crystal, symmetry, case, functional, remark, result
alpha-quartz SiO2, P3221, "interstitial F atom paired with substitutional Hf on the Si site, total magnetization (μB): 0 for q = +1, 1 for q = 0, metastable minimum for q = +1", HISS, the same atoms are lower as another defect; a lower electronic state was found; one vibration describes it poorly; such values missed their lab check, "Huang–Rhys factor S for relaxation in charge state +1 from the geometry of charge state 0 60; energy of the effective phonon mode at charge +1, 1D configuration coordinate for the +1/0 transition 39 meV; Huang–Rhys factor S for relaxation in charge state 0 from the geometry of charge state +1 190; energy of the effective phonon mode at charge 0, 1D configuration coordinate for the +1/0 transition 26 meV; full width at half maximum of the emission band at 0 K for electron capture at charge +1 1.21 eV"
"initially bare In0.5Ga0.5As(110), after adsorbing 8.2 Cl per nm²", -, "reaction HCl(g) → Cl(surface) + 1/2 H2(g), 1.46 nm² cell", HSE06//r2SCAN+rVV10, "r2SCAN+rVV10 missed its lab check on metals; a rebuilt layer, which a real surface needn't reach; the alloy is an ordered stand-in", "integral reaction energy at this coverage, averaged from zero coverage -0.59 eV"
TiN (111), Fm-3m, "step-cut slab, t = 17.1 Å, 2D cell parameters 5.98 Å, 5.98 Å and 60°, on one side, Ti at 1.03 Å inward of the atom nearest the vacuum", r2SCAN, r2SCAN probably overstates the clean faces' magnetism, partial charge from Bader analysis 1.82 e; shortest Ti-N interatomic distance 1.929 Å
"vacancy-compensated Y-doped Pca2₁ HfO2, Y on 6.25% of cation sites and vacancies on 1.56% of O sites", -, "epitaxially strained to the (111) plane of the polar phase at +3% biaxial strain, in its own lowest-energy orientation, single Hf30Y2O63 SQS", PBEsol, not checked against measurements, minimum pseudocubic lattice parameter 5.102 Å; intermediate pseudocubic lattice parameter 5.115 Å; maximum pseudocubic lattice parameter 5.305 Å
rhombohedral LaAlO3, -, "O vacancy, net magnetization 1 μB (q = +1), 0 μB (q = 0)", HISS, -, total mass-weighted distortion ΔQ (+1/0) 2.00 amu^½ Å; maximum atomic displacement between charge states +1 and 0 0.10 Å
Si on Ga's site with added H near the interface of Si3N4 on the polar faces of GaN, -, "in the GaN, 0.8 Å away from interface 1 with Si3N4, gallium face (0001)", TASK, one site in one model; one charge is only metastable; its depth differs with its charge; the same calculation in HSE06 missed its lab check, +2/+1 CTL relative to the GaN VBM 3.66 eV
4H-SiC, P63mc, "Pd on Si's site, 4H polytype, charge -2, spin 1, on the hexagonal site of Si, about C3v symmetry, nucleus: C with 3 Si at 1.80 Å and 1 Pd at 2.14 Å, 2.14 Å from the atom with the most spin", r2SCAN on HSE06 geometries, the ground state is unsure, spin-up minus spin-down electron count in the atom's Voronoi cell 0.032 electrons
"rearranged, initially bare monoclinic ZrO2(001) surface in which 11.2 O atoms per nm² have each been replaced by 2 F", -, "removal of one surface atom as ZrF4(g), 1.07 nm² supercell", HSE06//r2SCAN+rVV10, "not checked against measurements; a rebuilt layer, which a real surface needn't reach; an upper bound", "ΔE_rem (minimum over sites found, any ligands supplied by the surface) 4.64 eV"
monoclinic (P21/c) HfO2 with Mg on 6.25% of the cation sites and W on 6.25% of the cation sites, -, "stress-free, one quasi-random Hf28Mg2W2O64 cell", LDA, -, "one third of the trace of the static dielectric tensor at fixed strain 18.5; lowest principal low-frequency permittivity at constant strain, electronic plus ionic 15.0; intermediate principal low-frequency dielectric constant at constant strain, ionic plus electronic 19.3; highest principal static relative permittivity at constant strain 21.0"
TaN, Fm-3m, "cleavage on the (111) plane, cleavage between adjacent Ta and N planes spaced 1.27 Å apart", r2SCAN+rVV10 on r2SCAN geometries, "not checked against measurements; in r2SCAN the structure is unstable, or nearly so, even before it's strained; may depend on the slab's thickness; the slab may have begun to change phase, so it may depend on the thickness; the clean faces are a reconstruction, which may need heat to form; the slab has begun to turn into another phase", "relaxed W_sep (1×1 cell, total for the two surfaces) 3.54 J/m²"
amorphous In-Ga oxide (In:Ga = 1:5), -, "10 O atoms (those within 4 Å of the defect) at an O vacancy (charge +2; the missing O was bonded to 4 Ga; nearest metals Ga at 2.1 Å, Ga at 2.3 Å, Ga at 2.4 Å, Ga at 2.7 Å and Ga at 3.1 Å)", r2SCAN, "not checked against measurements; a learned potential made the glass; includes a lasting rearrangement of the glass; without the cell's charged background, about 0.2 eV higher per unit of positive charge", "mean O 1s binding energy shift in the initial-state approximation, relative to the same atoms without the defect 0.33 eV"
boundary diffusion of P in hcp Ru along the (10-13)[1-210] symmetric tilt boundary, -, -, PBEsol, the same calculation in r2SCAN missed its lab check, "Q along [1-210] (formation + migration) 3.04 eV; Q along [30-3-2] (formation + migration) 4.38 eV; activation energy difference relative to bulk diffusion, along the easiest direction -0.92 eV; activation enthalpy of s·δ·D_gb relative to volume diffusion, lowest-energy direction -2.00 eV"